First-principles data

| compound | symmetry | case | theory | result |
|---|---|---|---|---|
| MnCdAl2 | I4/mmm | on the lattice of MnGaAl2 | DFT (LDA) | density of electronic states g(E) within roughly 0.2 eV on either side of the Fermi level 0.278 states/eV per atom; mean Fermi velocity ⟨v_F⟩ 3.136 10⁵ m/s; spin polarisation of the electronic states near the Fermi level 37.60 %; largest single-site spin moment (m_max) 1.133 Bohr magnetons; magneto-crystalline anisotropy energy per atom (positive values indicate an easy axis) 0.015 meV per atom; volumetric magnetocrystalline anisotropy K_mc (positive for easy axis, negative for easy plane) 0.183 MJ/m³ |
| Sc₅AuAg₄ | P4/mmm | - | WC | density of electronic states g(E) within roughly 0.2 eV on either side of the Fermi level 0.871 states/eV per atom |
| Ag₃Pd₃InSb | Imm2 | - | vdW-DF3-opt2 | density of electronic states g(E) within roughly 0.2 eV on either side of the Fermi level 0.380 states/eV per atom |
| TaTi2O6 | P312 | - | DFT-r2SCAN | density of electronic states g(E) within roughly 0.2 eV on either side of the Fermi level 0.435 states/eV per atom; spin polarisation of the electronic states near the Fermi level 92.63 %; largest single-site spin moment (m_max) 0.501 Bohr magnetons |
| Ti₂Nb₃Ru₅ | P4/mmm | pressure: 5 GPa | SOGGA | density of electronic states g(E) within roughly 0.2 eV on either side of the Fermi level 0.875 states/eV per atom |
| Cd₃PrBi₂ | P-3m1 | - | DFT-PBEsol | density of electronic states g(E) within roughly 0.2 eV on either side of the Fermi level 1.576 states/eV per atom; spin polarisation of the electronic states near the Fermi level 77.12 %; largest single-site spin moment (m_max) 2.175 Bohr magnetons |
| KMn₄As₃ | P4/mmm | - | DFT-r2SCAN | density of electronic states g(E) within roughly 0.2 eV on either side of the Fermi level 0.634 states/eV per atom; spin polarisation of the electronic states near the Fermi level -18.71 %; largest single-site spin moment (m_max) 4.129 Bohr magnetons |
| Sr2Pd4ZnGe3 | P-4m2 | on the lattice of Sr2Pd4ZnSi3 | DFT-PBEsol | density of electronic states g(E) within roughly 0.2 eV on either side of the Fermi level 0.494 states/eV per atom |
| NbC | P-6m2 | - | PBEsol+SOC | density of electronic states g(E) within roughly 0.2 eV on either side of the Fermi level 0.836 states/eV per atom |
| ordered Cu₃Si₀.₅Ge₀.₅ | Pmm2 | uniaxial [100] strain of -3%, laterally clamped | rSCAN | density of electronic states g(E) within roughly 0.2 eV on either side of the Fermi level 0.258 states/eV per atom |
| Ag₂Cu₂Al | Imm2 | uniaxial [100] strain of -3%, laterally clamped | DFT-r2SCAN | density of electronic states g(E) within roughly 0.2 eV on either side of the Fermi level 0.257 states/eV per atom; stress along the uniaxial loading direction (positive for tension) -5.999 GPa |
| CdY₂Cu₂ | P4/mbm | fixed MgY₂Cu₂ cell | DFT-PBEsol | density of electronic states g(E) within roughly 0.2 eV on either side of the Fermi level 0.931 states/eV per atom |
| TaTiNbMo5 | I4mm | - | DFT-r2SCAN | density of electronic states g(E) within roughly 0.2 eV on either side of the Fermi level 0.647 states/eV per atom |
| GeSe₃ | P2₁/m | - | DFT-PBEsol | density of electronic states g(E) within roughly 0.2 eV on either side of the Fermi level 0.077 states/eV per atom |
| BaTiP2 | R-3m | on the lattice of BaHfP2 | OFR2 | density of electronic states g(E) within roughly 0.2 eV on either side of the Fermi level 0.238 states/eV per atom; mean Fermi velocity ⟨v_F⟩ 4.478 10⁵ m/s |
| InSbSTe₂ | Cm | - | DFT-PBEsol | density of electronic states g(E) within roughly 0.2 eV on either side of the Fermi level 0.475 states/eV per atom |